Relaxed structures from a DFT study of interstitial Cu in Ge4SeS3 (P-1)

They can include metastable forms and reference structures, such as a clean host or a free molecule. Learned potentials proposed many of the starting structures, and made any amorphous part.

A periodic cell (CuGe32S24Se8, charge +1), relaxed in r2SCAN+rVV10 with forces of up to 0.12 eV/Å left:
65
Lattice="2.3529 -11.3034 -0.0003 -11.5463 -0.0593 -0.0006 -3.515 2.8268 -10.6645" pbc="T T T"
Ge -6.885 -7.388 -9.475
Ge -1.096 -7.381 -9.537
Ge -5.712 1.051 -9.498
Ge -10.289 -4.651 -9.368
Ge -4.573 -4.577 -9.401
Ge -8.008 -1.797 -9.422
Ge -2.21 -1.832 -9.433
Ge -11.363 0.978 -9.396
S -3.493 -7.821 -9.171
S -13.751 0.538 -9.175
S -9.204 -7.897 -9.075
S -12.689 -5.05 -9.083
S -6.946 -4.98 -9.055
S -10.38 -2.235 -9.071
S -8.066 0.635 -9.092
S -4.608 -2.182 -9.049
S -5.033 0.619 -7.11
Se -6.371 -7.798 -6.959
Se -0.508 -7.836 -7.034
S -9.768 -5.054 -7.001
S -3.992 -5.018 -7.017
S -10.888 0.582 -7.014
Ge -3.964 -7.348 -6.866
Se -1.731 -2.16 -6.922
Se -7.517 -2.125 -6.915
Ge -2.596 0.914 -6.838
Ge -9.556 -7.443 -6.698
Ge -7.399 -4.655 -6.674
Ge -1.589 -4.689 -6.708
Ge -10.759 -1.824 -6.692
Ge -5 -1.786 -6.663
Ge -8.52 0.964 -6.723
Cu -2.445 -8.805 -5.814
Ge -9.925 -9.574 -3.96
Ge -11.075 -3.926 -3.965
Ge -5.312 -3.859 -3.958
Ge -8.855 -1.14 -3.959
Ge -3.066 -1.074 -3.96
Ge -4.31 -9.483 -3.851
Ge -7.709 -6.777 -3.935
Ge -1.996 -6.629 -3.844
Se -10.983 -6.455 -3.74
Se -5.174 -6.397 -3.742
S -2.942 -3.468 -3.652
Se -12.101 -0.79 -3.745
Se -6.348 -0.703 -3.743
S -7.567 -9.181 -3.646
S -1.928 -9.037 -3.597
S -8.704 -3.539 -3.649
S 1.169 -9.167 -1.578
S -8.085 -6.356 -1.575
S -5.786 -3.511 -1.594
S -0.016 -3.518 -1.595
S -9.235 -0.705 -1.588
S -3.462 -0.67 -1.578
S -4.691 -9.135 -1.481
S -2.348 -6.268 -1.478
Ge -7.067 -9.592 -1.272
Ge -10.463 -6.788 -1.253
Ge -8.175 -3.93 -1.295
Ge -2.414 -3.849 -1.284
Ge -11.596 -1.167 -1.26
Ge -5.854 -1.094 -1.258
Ge -1.166 -9.598 -1.169
Ge -4.748 -6.7 -1.211

A periodic cell (CuGe32S24Se8, charge +3), relaxed in r2SCAN+rVV10:
65
Lattice="2.3529 -11.3034 -0.0003 -11.5463 -0.0593 -0.0006 -3.515 2.8268 -10.6645" pbc="T T T"
Ge -12.533 -7.513 -9.4
Ge -6.802 -7.452 -9.431
Ge -4.487 -4.621 -9.36
Ge -2.248 -1.75 -9.42
Ge -10.245 -4.658 -9.262
Ge -7.974 -1.809 -9.303
Ge -11.467 0.968 -9.335
Ge -5.66 0.977 -9.339
S -9.168 -7.889 -9.056
S -3.367 -7.891 -9.104
S -13.874 0.594 -9.063
S -8.078 0.573 -9.054
S -12.583 -5.08 -9.047
S -6.84 -5.045 -8.998
S -4.597 -2.228 -9.018
S -10.365 -2.256 -8.909
S -3.91 -5.078 -7.051
Se -6.277 -7.847 -6.979
S -9.684 -5.108 -6.979
S -5.16 0.599 -6.965
Se -0.506 -7.806 -6.907
Se -7.48 -2.214 -6.876
Se -1.79 -2.148 -6.929
S -10.981 0.678 -6.946
Ge -3.756 -7.487 -6.751
Ge -9.541 -7.516 -6.7
Ge -7.329 -4.721 -6.653
Ge -1.561 -4.665 -6.672
Ge -8.576 0.95 -6.671
Ge -2.777 0.968 -6.681
Ge -4.979 -1.789 -6.645
Ge -10.968 -1.633 -6.319
Ge -4.034 -9.577 -4.053
Ge -9.91 -9.48 -3.985
Ge -7.693 -6.764 -4.048
Ge -1.853 -6.808 -4.043
Ge -5.328 -3.868 -4.047
Se -5.167 -6.405 -3.883
Ge -11.206 -3.878 -3.938
Ge -3.157 -1.055 -3.933
Ge -8.877 -1.016 -3.922
Se -12.152 -0.72 -3.768
S -7.532 -9.123 -3.661
S -2.999 -3.471 -3.654
S -8.84 -3.431 -3.701
Se -6.344 -0.766 -3.661
S -1.691 -9.184 -3.644
Se -10.959 -6.379 -3.63
S -8.109 -6.217 -1.663
S -5.929 -3.559 -1.668
S -4.592 -9.154 -1.638
S 1.208 -9.142 -1.588
S -2.347 -6.323 -1.64
S -0.137 -3.464 -1.583
S -9.28 -0.642 -1.557
Ge -4.591 -6.848 -1.527
S -3.452 -0.704 -1.55
Ge -8.365 -3.784 -1.395
Ge -1.18 -9.573 -1.251
Ge -7.01 -9.518 -1.302
Ge -2.519 -3.886 -1.311
Ge -11.669 -1.088 -1.237
Ge -10.431 -6.821 -1.131
Ge -5.823 -1.113 -1.149
Cu -6.162 -5.588 -0.37

A periodic cell (CuGe32S24Se8, charge +3, atomic moments summing to 1.5 μB), relaxed in r2SCAN+rVV10 with forces of up to 0.13 eV/Å left:
65
Lattice="2.3529 -11.3034 -0.0003 -11.5463 -0.0593 -0.0006 -3.515 2.8268 -10.6645" pbc="T T T"
Ge -12.615 -7.432 -9.57
Ge -10.359 -4.604 -9.649
Ge -2.301 -1.762 -9.503
Ge -6.737 -7.481 -9.443
Ge -4.511 -4.583 -9.389
Ge -8.061 -1.795 -9.443
Ge -11.379 0.912 -9.389
Ge -5.68 1.077 -9.39
S -4.69 -2.149 -9.171
S -9.096 -7.977 -9.135
S -3.406 -7.805 -9.098
S -12.631 -5.078 -9.061
S -6.849 -5.058 -9.066
S -10.437 -2.232 -9.133
S -13.801 0.586 -9.107
S -8.053 0.626 -9.087
S -9.657 -5.168 -7.234
Se -0.482 -7.795 -7.063
Se -7.564 -2.168 -6.956
S -10.89 0.549 -7.022
S -5.141 0.669 -7.044
Se -6.267 -7.835 -6.947
Cu -11.909 -5.35 -6.924
S -4.156 -4.942 -6.932
Se -1.868 -1.953 -6.918
Ge -9.5 -7.552 -6.815
Ge -5.067 -1.728 -6.77
Ge -3.785 -7.364 -6.701
Ge -7.323 -4.686 -6.689
Ge -10.831 -1.855 -6.717
Ge -8.511 0.935 -6.706
Ge -2.766 0.946 -6.748
Ge -2.165 -4.222 -5.93
Ge -9.873 -9.584 -3.971
Ge -4.148 -9.51 -4.003
Ge -5.431 -3.873 -3.992
Ge -8.854 -1.146 -4.004
Ge -3.081 -0.998 -3.993
Ge -7.695 -6.82 -3.94
Ge -1.913 -6.734 -3.903
Ge -11.079 -3.908 -3.896
Se -10.952 -6.43 -3.761
Se -6.35 -0.73 -3.771
S -1.781 -9.112 -3.682
Se -5.2 -6.387 -3.706
S -8.709 -3.559 -3.674
S -2.989 -3.46 -3.74
Se -12.114 -0.795 -3.725
S -7.521 -9.21 -3.618
S -4.603 -9.201 -1.618
S 1.146 -9.152 -1.614
S -8.105 -6.379 -1.572
S -5.781 -3.527 -1.63
S -9.221 -0.74 -1.606
S -3.479 -0.679 -1.63
S -2.307 -6.383 -1.532
S 0.029 -3.541 -1.51
Ge -6.953 -9.649 -1.295
Ge -1.231 -9.568 -1.314
Ge -10.472 -6.803 -1.273
Ge -8.165 -3.938 -1.308
Ge -5.852 -1.103 -1.275
Ge -4.696 -6.808 -1.228
Ge -11.581 -1.144 -1.221
Ge -2.297 -4.002 -1.093

A periodic cell (CuGe32S24Se8, charge -1), relaxed in r2SCAN+rVV10 with forces of up to 0.16 eV/Å left:
65
Lattice="2.3529 -11.3034 -0.0003 -11.5463 -0.0593 -0.0006 -3.515 2.8268 -10.6645" pbc="T T T"
Cu -10.116 -3.694 -10.601
Ge -12.44 -7.333 -9.374
Ge -2.207 -1.77 -9.387
Ge -8.069 -1.691 -9.433
Ge -5.708 1.189 -9.354
Ge -6.672 -7.498 -9.319
Ge -10.498 -5.586 -9.303
Ge -4.463 -4.648 -9.296
Ge -11.35 0.896 -9.338
S -10.418 -1.938 -9.181
S -6.882 -5.062 -9.086
S -12.952 -4.959 -9.068
S -4.595 -2.191 -9.099
S -13.78 0.603 -9.078
S -9.036 -7.964 -8.983
S -3.566 -7.765 -9.017
S -8.065 0.72 -9.04
S -9.764 -5.179 -7.029
Se -7.541 -2.159 -6.958
S -10.902 0.557 -6.958
S -5.14 0.661 -7.026
Se -0.518 -7.781 -6.906
S -4.08 -4.971 -6.912
Se -1.75 -2.106 -6.9
Se -6.359 -7.787 -6.812
Ge -7.393 -4.708 -6.767
Ge -10.748 -1.879 -6.802
Ge -5.021 -1.751 -6.759
Ge -3.841 -7.395 -6.674
Ge -1.688 -4.646 -6.714
Ge -8.542 0.975 -6.666
Ge -2.762 1.006 -6.727
Ge -9.528 -7.551 -6.62
Ge -9.913 -9.511 -3.963
Ge -4.045 -9.493 -4.022
Ge -7.65 -6.722 -4.026
Ge -11.115 -3.857 -3.964
Ge -5.301 -3.831 -3.964
Ge -8.852 -1.051 -4.003
Ge -3.061 -1.075 -3.951
Ge -1.884 -6.726 -3.944
Se -6.325 -0.709 -3.769
S -7.524 -9.12 -3.705
S -1.689 -9.129 -3.66
Se -10.935 -6.381 -3.696
Se -5.159 -6.365 -3.717
S -8.732 -3.456 -3.708
Se -12.098 -0.739 -3.749
S -2.932 -3.477 -3.629
S -4.554 -9.18 -1.644
S 1.213 -9.117 -1.571
S -8.119 -6.204 -1.613
S -0.005 -3.452 -1.583
S -5.82 -3.447 -1.61
S -9.219 -0.648 -1.626
S -3.449 -0.641 -1.579
S -2.284 -6.321 -1.541
Ge -6.96 -9.515 -1.376
Ge -8.241 -3.761 -1.359
Ge -1.188 -9.522 -1.274
Ge -4.65 -6.818 -1.255
Ge -2.394 -3.881 -1.252
Ge -5.844 -1.035 -1.261
Ge 1.068 -6.7 -1.183
Ge -11.607 -1.07 -1.234

A periodic cell (CuGe32S24Se8, atomic moments summing to 0.5 μB), relaxed in r2SCAN+rVV10 with forces of up to 0.11 eV/Å left:
65
Lattice="2.3529 -11.3034 -0.0003 -11.5463 -0.0593 -0.0006 -3.515 2.8268 -10.6645" pbc="T T T"
Ge -6.778 -7.453 -9.367
Ge -1.078 -7.387 -9.381
Ge -13.749 -1.834 -9.394
Ge -8.035 -1.693 -9.407
Ge -10.382 -5.368 -9.258
Ge -4.486 -4.621 -9.312
Ge -11.368 0.93 -9.338
Ge -5.662 1.089 -9.343
S -6.887 -5.025 -9.068
S -4.593 -2.191 -9.081
S -10.396 -1.906 -9.149
S -13.783 0.586 -9.069
S -9.132 -7.891 -9.024
S -3.459 -7.823 -9.033
S -12.789 -5.057 -9.013
S -8.026 0.72 -9.044
S -9.756 -5.092 -6.972
S -10.906 0.612 -6.963
S -5.121 0.643 -7.002
Se -6.332 -7.777 -6.87
Se -0.533 -7.793 -6.896
S -4.028 -4.986 -6.938
Se -7.52 -2.136 -6.924
Se -1.734 -2.122 -6.903
Ge -10.752 -1.823 -6.763
Ge -3.827 -7.395 -6.657
Ge -7.363 -4.666 -6.724
Ge -5.001 -1.762 -6.724
Ge -8.532 0.996 -6.679
Ge -2.74 0.99 -6.705
Ge -9.565 -7.5 -6.634
Ge -1.652 -4.644 -6.646
Ge -9.909 -9.528 -3.957
Ge -4.058 -9.518 -4.023
Ge -7.656 -6.764 -4.048
Ge -1.891 -6.751 -3.963
Ge -11.136 -3.863 -3.953
Ge -5.316 -3.837 -3.977
Ge -8.855 -1.062 -4.01
Ge -3.07 -1.075 -3.954
Se -5.165 -6.383 -3.759
Se -6.326 -0.725 -3.765
S -7.525 -9.149 -3.689
S -1.702 -9.148 -3.662
Se -10.953 -6.392 -3.692
S -8.751 -3.463 -3.711
Se -12.1 -0.752 -3.745
S -2.947 -3.482 -3.641
S -4.568 -9.188 -1.639
S 1.2 -9.126 -1.569
S -2.315 -6.319 -1.558
S -8.128 -6.22 -1.638
S -5.836 -3.465 -1.626
S -0.03 -3.467 -1.576
S -9.232 -0.664 -1.621
S -3.459 -0.658 -1.582
Ge -6.982 -9.561 -1.352
Ge -8.259 -3.778 -1.373
Ge -1.202 -9.543 -1.285
Ge -4.64 -6.833 -1.329
Ge -2.432 -3.873 -1.269
Ge -5.848 -1.057 -1.258
Ge 1.066 -6.714 -1.191
Ge -11.616 -1.097 -1.24
Cu -6.539 -6.353 -0.015

A periodic cell (CuGe32S24Se8, charge +2, atomic moments summing to 0.7 μB), relaxed in r2SCAN+rVV10 with forces of up to 0.11 eV/Å left:
65
Lattice="2.3529 -11.3034 -0.0003 -11.5463 -0.0593 -0.0006 -3.515 2.8268 -10.6645" pbc="T T T"
Ge -12.627 -7.432 -9.559
Ge -6.879 -7.386 -9.477
Ge -5.692 1.033 -9.484
Ge -10.287 -4.649 -9.378
Ge -4.569 -4.572 -9.411
Ge -13.741 -1.898 -9.433
Ge -7.995 -1.809 -9.417
Ge -11.354 0.982 -9.392
S -3.465 -7.829 -9.197
S -13.732 0.529 -9.151
S -9.19 -7.898 -9.057
S -12.683 -5.064 -9.076
S -6.939 -4.992 -9.052
S -10.372 -2.237 -9.072
S -4.596 -2.185 -9.05
S -8.039 0.623 -9.079
Se -0.497 -7.858 -7.067
S -5.016 0.615 -7.098
Se -6.35 -7.803 -6.973
S -9.768 -5.051 -7.011
S -3.987 -5.038 -7.024
S -10.872 0.577 -7.021
Ge -3.946 -7.358 -6.906
Se -1.718 -2.18 -6.924
Se -7.51 -2.132 -6.913
Ge -2.581 0.899 -6.818
Ge -9.56 -7.428 -6.676
Ge -7.404 -4.655 -6.662
Ge -1.59 -4.705 -6.699
Ge -10.746 -1.836 -6.696
Ge -4.994 -1.799 -6.661
Ge -8.504 0.958 -6.715
Cu -2.438 -8.785 -5.805
Ge -9.929 -9.57 -3.967
Ge -11.092 -3.903 -3.962
Ge -5.318 -3.844 -3.965
Ge -8.871 -1.132 -3.962
Ge -3.07 -1.08 -3.966
Ge -4.29 -9.488 -3.889
Ge -7.719 -6.768 -3.935
Ge -2.007 -6.633 -3.857
Se -11.009 -6.435 -3.743
Se -5.199 -6.375 -3.708
S -8.718 -3.527 -3.651
Se -12.109 -0.778 -3.72
Se -6.369 -0.688 -3.729
S -7.568 -9.169 -3.613
S -1.915 -9.041 -3.596
S -2.944 -3.472 -3.648
S 1.148 -9.146 -1.593
S -8.117 -6.349 -1.585
S -5.796 -3.506 -1.598
S -0.025 -3.506 -1.586
S -9.251 -0.702 -1.585
S -3.474 -0.672 -1.581
S -4.709 -9.13 -1.531
S -2.373 -6.267 -1.498
Ge -7.062 -9.603 -1.265
Ge 1.053 -6.715 -1.258
Ge -8.188 -3.921 -1.297
Ge -2.427 -3.844 -1.282
Ge -1.174 -9.61 -1.159
Ge -4.763 -6.699 -1.202
Ge -11.605 -1.163 -1.24
Ge -5.858 -1.097 -1.238

A periodic cell (CuGe32S24Se8, charge +2, atomic moments summing to 0.7 μB), relaxed in r2SCAN+rVV10:
65
Lattice="2.3529 -11.3034 -0.0003 -11.5463 -0.0593 -0.0006 -3.515 2.8268 -10.6645" pbc="T T T"
Ge -5.704 1.093 -9.552
Ge -6.936 -7.367 -9.507
Ge -7.996 -1.807 -9.54
Ge -1.079 -7.404 -9.445
Ge -10.26 -4.673 -9.373
Ge -4.467 -4.687 -9.395
Ge -13.684 -1.829 -9.448
Ge -11.515 1.07 -9.424
S -4.501 -2.261 -9.164
S -8.106 0.655 -9.241
S -9.283 -7.839 -9.076
S -3.466 -7.846 -9.105
S -12.656 -5.052 -9.078
S -6.898 -4.985 -9.076
S -10.33 -2.235 -9.112
S -13.834 0.587 -9.036
S -5.102 0.534 -7.159
S -10.904 0.603 -7.059
Se -6.382 -7.755 -6.991
S -9.755 -5.024 -7.002
S -3.954 -5.046 -7.021
Se -7.406 -2.155 -7.032
Se -1.659 -2.134 -6.954
Se -0.609 -7.773 -6.942
Ge -8.654 1.121 -6.949
Ge -4.848 -1.886 -6.834
Ge -10.682 -1.824 -6.753
Ge -9.645 -7.427 -6.675
Ge -3.832 -7.441 -6.719
Ge -7.38 -4.688 -6.689
Ge -1.567 -4.67 -6.704
Ge -2.764 1.029 -6.662
Cu -6.911 0.071 -5.827
Ge -9.94 -9.527 -3.97
Ge -7.716 -6.752 -3.966
Ge -1.928 -6.738 -3.976
Ge -11.099 -3.884 -3.992
Ge -5.326 -3.839 -3.978
Ge -4.176 -9.453 -3.882
Ge -8.938 -1.089 -3.898
Ge -3.148 -1.092 -3.941
Se -5.2 -6.371 -3.758
S -7.565 -9.155 -3.66
S -1.801 -9.151 -3.659
Se -10.966 -6.406 -3.745
S -8.74 -3.482 -3.658
S -2.958 -3.482 -3.661
Se -12.182 -0.749 -3.72
Se -6.437 -0.708 -3.605
S 1.127 -9.133 -1.612
S -8.086 -6.333 -1.599
S -2.323 -6.318 -1.604
S -5.801 -3.545 -1.592
S -0.042 -3.478 -1.62
S -9.343 -0.654 -1.552
S -3.476 -0.66 -1.562
S -4.688 -9.128 -1.54
Ge -7.099 -9.523 -1.297
Ge -1.26 -9.527 -1.302
Ge -10.458 -6.771 -1.254
Ge -4.71 -6.702 -1.261
Ge -8.195 -3.921 -1.302
Ge -2.407 -3.915 -1.326
Ge -0.145 -1.079 -1.248
Ge -5.772 -1.188 -0.998

A periodic cell (CuGe32S24Se8, charge +1), relaxed in r2SCAN+rVV10 with forces of up to 0.16 eV/Å left:
65
Lattice="2.3529 -11.3034 -0.0003 -11.5463 -0.0593 -0.0006 -3.515 2.8268 -10.6645" pbc="T T T"
Ge -12.595 -7.503 -9.482
Ge -6.868 -7.418 -9.459
Ge -4.616 -4.551 -9.521
Ge -2.281 -1.741 -9.463
Ge -10.275 -4.62 -9.425
Ge -8.075 -1.745 -9.449
Ge -11.493 1.018 -9.409
Ge -5.721 1.019 -9.411
S -3.443 -7.863 -9.209
S -12.664 -5.069 -9.202
S -9.242 -7.862 -9.137
S -6.963 -4.986 -9.133
S -10.44 -2.204 -9.117
S -4.672 -2.16 -9.136
S -13.887 0.611 -9.118
S -8.117 0.667 -9.106
S -3.93 -5.055 -7.116
S -9.777 -5.037 -7.058
S -10.97 0.625 -7.052
S -5.19 0.64 -7.051
Se -6.361 -7.765 -6.969
Se -0.596 -7.764 -6.964
Se -7.574 -2.124 -6.963
Se -1.788 -2.132 -6.97
Ge -3.825 -7.464 -6.838
Ge -9.62 -7.441 -6.773
Ge -7.41 -4.646 -6.752
Ge -1.512 -4.637 -6.836
Ge -2.814 1.011 -6.751
Ge -10.82 -1.775 -6.748
Ge -5.066 -1.76 -6.749
Ge -8.598 1.012 -6.736
Cu -3.146 -5.323 -4.918
Ge -9.898 -9.57 -4.035
Ge -4.165 -9.463 -4.001
Ge -7.723 -6.773 -4.008
Ge -11.14 -3.896 -3.985
Ge -8.911 -1.086 -4.009
Ge -3.109 -1.061 -4.035
Ge -5.508 -3.77 -3.881
Ge -1.763 -6.822 -3.82
Se -12.139 -0.797 -3.791
Se -6.387 -0.692 -3.786
S -7.529 -9.166 -3.71
S -1.757 -9.142 -3.672
Se -10.904 -6.439 -3.73
Se -5.219 -6.315 -3.714
S -8.779 -3.497 -3.694
S -3.096 -3.463 -3.592
S -4.624 -9.159 -1.631
S 1.2 -9.193 -1.647
S -8.073 -6.323 -1.623
S -0.046 -3.496 -1.611
S -9.279 -0.681 -1.63
S -3.505 -0.682 -1.65
S -2.262 -6.349 -1.525
S -5.914 -3.452 -1.544
Ge -7.022 -9.564 -1.341
Ge -1.173 -9.596 -1.278
Ge -8.294 -3.896 -1.317
Ge -11.653 -1.122 -1.282
Ge -5.908 -1.025 -1.278
Ge -10.388 -6.845 -1.213
Ge -4.673 -6.765 -1.215
Ge -2.392 -3.918 -1.196

A periodic cell (CuGe32S24Se8, charge +1), relaxed in r2SCAN+rVV10 with forces of up to 0.10 eV/Å left:
65
Lattice="2.3529 -11.3034 -0.0003 -11.5463 -0.0593 -0.0006 -3.515 2.8268 -10.6645" pbc="T T T"
Ge -1.095 -7.417 -9.563
Ge -10.313 -4.606 -9.531
Ge -2.35 -1.687 -9.488
Ge -6.741 -7.475 -9.431
Ge -4.569 -4.553 -9.408
Ge -8.034 -1.792 -9.425
Ge -11.432 0.925 -9.379
Ge -5.688 1.014 -9.361
S -9.118 -7.955 -9.177
S -12.73 -5.018 -9.213
S -3.431 -7.855 -9.109
S -10.419 -2.224 -9.093
S -4.695 -2.147 -9.059
S -13.865 0.635 -9.06
S -8.08 0.623 -9.061
S -6.891 -5.043 -9.044
S -9.7 -5.153 -7.141
Se -0.483 -7.783 -7.044
S -3.98 -5.011 -7.036
Se -1.799 -2.074 -6.968
S -10.918 0.573 -7.001
S -5.172 0.661 -6.985
Se -6.282 -7.818 -6.923
Ge -1.72 -4.507 -6.891
Se -7.568 -2.161 -6.917
Ge -9.467 -7.578 -6.844
Ge -3.755 -7.438 -6.736
Ge -7.352 -4.675 -6.673
Ge -10.793 -1.826 -6.711
Ge -5.057 -1.743 -6.666
Ge -8.535 0.951 -6.683
Ge -2.796 1 -6.675
Cu -11.518 -5.681 -5.847
Ge -9.908 -9.526 -3.95
Ge -4.126 -9.524 -3.964
Ge -5.333 -3.869 -3.952
Ge -8.867 -1.155 -3.956
Ge -7.717 -6.799 -3.931
Ge -1.984 -6.721 -3.856
Ge -11.128 -3.849 -3.859
Ge -3.109 -1.089 -3.944
S -7.529 -9.195 -3.665
Se -5.209 -6.396 -3.739
S -2.949 -3.497 -3.662
Se -12.143 -0.754 -3.743
Se -6.357 -0.748 -3.725
S -1.755 -9.132 -3.65
Se -11.028 -6.386 -3.596
S -8.734 -3.562 -3.643
S -4.606 -9.18 -1.601
S 1.181 -9.182 -1.559
S -5.798 -3.531 -1.585
S -9.266 -0.721 -1.591
S -3.481 -0.67 -1.576
S -8.033 -6.369 -1.537
S -2.363 -6.291 -1.499
S -0.071 -3.453 -1.495
Ge -6.984 -9.61 -1.323
Ge -1.231 -9.551 -1.3
Ge -8.186 -3.935 -1.29
Ge -2.484 -3.857 -1.282
Ge -4.727 -6.762 -1.242
Ge -11.651 -1.094 -1.244
Ge -5.852 -1.112 -1.234
Ge -10.336 -6.872 -0.971

A periodic cell (CuGe32S24Se8, atomic moments summing to 0.6 μB), relaxed in r2SCAN+rVV10:
65
Lattice="2.3529 -11.3034 -0.0003 -11.5463 -0.0593 -0.0006 -3.515 2.8268 -10.6645" pbc="T T T"
Ge -2.465 -1.62 -9.659
Ge -10.386 -4.625 -9.492
Ge -6.881 -7.449 -9.402
Ge -1.11 -7.392 -9.416
Ge -4.621 -4.571 -9.388
Ge -7.986 -1.792 -9.406
Ge -11.548 1.043 -9.396
Ge -5.699 1.064 -9.327
S -10.44 -2.221 -9.17
S -12.732 -4.999 -9.079
S -7 -5.028 -9.063
S -4.788 -2.138 -9.086
S -13.931 0.705 -9.055
S -9.25 -7.867 -9.021
S -3.474 -7.813 -9.048
S -8.084 0.615 -9.032
S -9.724 -5.051 -7.049
S -4.216 -4.944 -7.018
Se -1.944 -2.05 -7.04
Ge -11.028 -1.762 -6.955
S -10.956 0.577 -6.983
S -5.195 0.671 -6.962
Se -6.377 -7.869 -6.914
Se -0.617 -7.728 -6.898
Se -7.594 -2.181 -6.89
Ge -1.728 -4.555 -6.774
Ge -3.894 -7.33 -6.681
Ge -7.257 -4.686 -6.665
Ge -5.059 -1.739 -6.682
Ge -8.546 0.917 -6.655
Ge -2.823 1.036 -6.655
Ge -9.672 -7.495 -6.625
Ge -11.071 -3.866 -5.495
Ge -9.901 -9.607 -3.934
Ge -4.131 -9.522 -3.939
Ge -7.676 -6.799 -3.922
Ge -1.889 -6.741 -3.914
Ge -5.241 -3.84 -3.913
Ge -8.805 -1.235 -3.88
Ge -3.032 -1.12 -3.919
Se -10.931 -6.544 -3.773
S -7.528 -9.218 -3.652
Se -5.161 -6.38 -3.736
Se -12.077 -0.839 -3.705
Se -6.319 -0.718 -3.685
S -1.773 -9.152 -3.632
S -8.43 -3.57 -3.578
S -2.844 -3.51 -3.624
Cu -10.565 -4.216 -3.245
S -4.618 -9.179 -1.573
S 1.176 -9.195 -1.553
S -8.034 -6.399 -1.554
S -2.288 -6.315 -1.538
S -5.641 -3.545 -1.519
S -9.236 -0.721 -1.521
S -3.444 -0.656 -1.545
S -0.035 -3.457 -1.397
Ge -7.007 -9.603 -1.307
Ge -1.217 -9.546 -1.279
Ge -10.44 -6.813 -1.301
Ge -4.666 -6.758 -1.254
Ge -8.049 -3.931 -1.28
Ge -2.41 -3.879 -1.251
Ge -11.628 -1.115 -1.19
Ge -5.79 -1.129 -1.202

A periodic cell (CuGe32S24Se8, atomic moments summing to 0.5 μB), relaxed in r2SCAN+rVV10:
65
Lattice="2.3529 -11.3034 -0.0003 -11.5463 -0.0593 -0.0006 -3.515 2.8268 -10.6645" pbc="T T T"
Ge -6.86 -7.466 -9.457
Ge -13.785 -1.845 -9.525
Ge -1.067 -7.445 -9.438
Ge -10.247 -4.683 -9.42
Ge -4.564 -4.637 -9.443
Ge -7.967 -1.828 -9.434
Ge -11.452 0.965 -9.376
Ge -5.682 1.021 -9.352
S -6.98 -5.045 -9.152
S -9.225 -7.916 -9.107
S -3.443 -7.862 -9.077
S -12.667 -5.084 -9.083
S -10.325 -2.259 -9.086
S -4.617 -2.192 -9.133
S -13.844 0.57 -9.104
S -8.058 0.593 -9.074
S -4.284 -5.063 -7.09
Se -6.343 -7.862 -6.962
S -9.779 -5.08 -7.047
Se -1.61 -2.17 -7.032
S -10.907 0.569 -7.011
S -5.131 0.588 -6.993
Se -0.565 -7.821 -6.949
Se -7.463 -2.231 -6.938
Ge -7.28 -4.782 -6.751
Ge -4.996 -1.793 -6.771
Ge -9.592 -7.478 -6.738
Ge -3.84 -7.381 -6.716
Ge -1.072 -4.713 -6.712
Ge -10.651 -1.823 -6.704
Ge -8.543 0.943 -6.714
Ge -2.741 0.948 -6.732
Cu -3.252 -3.534 -5.904
Ge -9.939 -9.574 -3.98
Ge -4.173 -9.515 -3.99
Ge -7.717 -6.796 -3.974
Ge -1.951 -6.731 -3.987
Ge -11.138 -3.921 -3.988
Ge -8.927 -1.131 -3.968
Ge -5.517 -3.837 -3.901
Ge -3.209 -0.981 -3.907
Se -10.966 -6.446 -3.796
Se -5.206 -6.369 -3.763
Se -6.389 -0.751 -3.761
S -7.564 -9.201 -3.678
S -1.798 -9.132 -3.685
S -8.778 -3.539 -3.682
S -3.135 -3.383 -3.65
Se -12.192 -0.8 -3.744
S -4.644 -9.185 -1.621
S 1.121 -9.162 -1.61
S -8.102 -6.368 -1.591
S -2.314 -6.329 -1.591
S -0.048 -3.522 -1.594
S -9.302 -0.718 -1.596
S -5.891 -3.514 -1.534
S -3.558 -0.631 -1.542
Ge -7.042 -9.598 -1.319
Ge -1.286 -9.516 -1.307
Ge -10.477 -6.802 -1.293
Ge -4.704 -6.761 -1.273
Ge -8.269 -3.941 -1.301
Ge -0.134 -1.089 -1.251
Ge -2.386 -3.946 -1.201
Ge -5.944 -1.079 -1.242

A periodic cell (CuGe32S24Se8, charge +3), relaxed in r2SCAN+rVV10 with forces of up to 0.12 eV/Å left:
65
Lattice="2.3529 -11.3034 -0.0003 -11.5463 -0.0593 -0.0006 -3.515 2.8268 -10.6645" pbc="T T T"
Ge -6.854 -7.481 -9.404
Ge -1.038 -7.473 -9.389
Ge -4.48 -4.66 -9.352
Ge -2.221 -1.777 -9.432
Ge -10.226 -4.703 -9.329
Ge -7.965 -1.87 -9.342
Ge -11.45 0.996 -9.342
Ge -5.61 0.971 -9.254
S -9.233 -7.899 -9.055
S -3.424 -7.928 -9.058
S -12.608 -5.109 -9.047
S -6.859 -5.055 -9.015
S -10.301 -2.268 -9.032
S -4.558 -2.245 -9.016
S -13.816 0.55 -9.018
S -8.004 0.548 -8.912
S -9.71 -5.094 -6.979
S -3.938 -5.086 -7.031
Se -1.676 -2.197 -6.988
S -10.967 0.569 -6.973
Se -6.361 -7.797 -6.905
Se -0.56 -7.838 -6.891
Se -7.435 -2.222 -6.91
S -5.09 0.539 -6.932
Ge -9.59 -7.501 -6.679
Ge -3.826 -7.485 -6.695
Ge -7.345 -4.742 -6.656
Ge -1.565 -4.717 -6.693
Ge -10.74 -1.829 -6.666
Ge -4.933 -1.845 -6.66
Ge -2.733 0.953 -6.636
Ge -8.698 1.046 -6.442
Ge -5.325 -3.888 -4.065
Ge -9.961 -9.526 -3.958
Ge -4.147 -9.45 -3.954
Ge -1.853 -6.817 -4.043
Ge -7.701 -6.747 -3.988
Ge -11.068 -3.941 -4.046
Ge -3.136 -1.096 -4.016
Ge -8.977 -1.1 -3.934
S -2.943 -3.517 -3.786
Se -6.476 -0.676 -3.768
S -7.563 -9.157 -3.683
Se -10.923 -6.437 -3.696
Se -5.189 -6.363 -3.719
Se -12.208 -0.758 -3.719
S -1.758 -9.192 -3.611
S -8.755 -3.487 -3.59
S -0.091 -3.498 -1.656
S -5.856 -3.422 -1.681
S 1.164 -9.173 -1.569
S -4.648 -9.141 -1.583
S -8.063 -6.347 -1.593
S -2.308 -6.312 -1.628
Ge -2.348 -3.999 -1.554
S -9.371 -0.681 -1.582
S -3.624 -0.712 -1.633
Ge -7.061 -9.541 -1.308
Ge -6.057 -0.982 -1.32
Ge -1.225 -9.543 -1.236
Ge -10.422 -6.812 -1.19
Ge -4.697 -6.724 -1.236
Ge -8.208 -3.968 -1.237
Ge -0.196 -1.064 -1.247
Cu -3.951 -2.742 -0.426
